DFT results

[r²SCAN] CoMn2H5 [I4mm]: enthalpy of formation = -0.10 eV/atom
[GGA-PBE] MoCaO3 [Pnma]: enthalpy of formation = -2.35 eV/atom; vs experiment: formation enthalpy = -299.4 kcal/mol (298 K)
[r²SCAN] Sr2PI [R-3m]: enthalpy of formation = -1.68 eV/atom
[r²SCAN] Cr5LiS8 [F-43m]: enthalpy of formation = -1.06 eV/atom
[r²SCAN] Ti2TcAl [P4/mmm]: enthalpy of formation = -0.58 eV/atom
[r2SCAN+U] V3Fe2O8 [Cmc21]: enthalpy of formation = -2.17 eV/atom
[r2SCAN+U] Mn3Li5F12 [P1]: enthalpy of formation = -3.01 eV/atom
[r2SCAN+D4] Nb3Br8 [P3m1]: enthalpy of formation = -1.12 eV/atom